r²SCAN+rVV10 with HSE06 band edges predicts that CsO(010)/rhombohedral Al2O3(0001), coincidence cell 2 has a valence band step from Al2O3 to CsO of 2.68 eV and a conduction band step from Al2O3 to CsO of -2.29 eV.

r²SCAN+rVV10 with HSE06 band edges predicts that La2O2Se(01-11)/CuGaS2(101) has a valence band step from CuGaS2 to La2O2Se of -0.0167 eV and a conduction band step from CuGaS2 to La2O2Se of 1.06 eV.

r²SCAN+rVV10 with HSE06 band edges predicts that Ag(111) on MgF2(101) (rutile structure) has an n-type Schottky barrier of 3.08 eV.

r²SCAN+rVV10 predicts that the Pd(111)/Ag2BaSnSe4(010) interface has a closest atomic contact across the interface of 2.38 angstrom and a potential step due to the interface dipole of 0.233 eV.

r²SCAN+rVV10 with HSE06 band edges gives I4/mcm TlInSe2(211) on I-4 ZnIn2Te4(100) a valence band step from ZnIn2Te4 to TlInSe2 of 0.942 eV and a conduction band step from ZnIn2Te4 to TlInSe2 of 0.444 eV.

r²SCAN+rVV10 predicts that the tetragonal MoO2(101)/Al(111) interface has a work of interfacial separation of 2.15 J m-2 and a closest atomic contact across the interface of 1.83 angstrom.

r²SCAN+rVV10 gives P3121 AlPO4(0001) on P63/mmc MoS2(0001) a work of interfacial separation of 0.315 J m-2, a closest atomic contact across the interface of 2.68 angstrom and a potential step due to the interface dipole of 0.798 eV.

r²SCAN+rVV10 gives P63/mmc TiSe(10-10) on I4/mmm Bi2O2Te(112) a closest atomic contact across the interface of 2.81 angstrom and a potential step due to the interface dipole of -0.237 eV.